Computed values

Compound & Symmetry & Functional & Remark & Heat of formation [eV per atom] \\
\hline
Cd3Cu3S5Se & Cm & PET-OMat-S (machine-learned potential) & - & -0.33 \\
InY₂N₃ & C2/m & GGA-PBE & doubtful: it includes the strain energy of another functional's geometry & -1.04 \\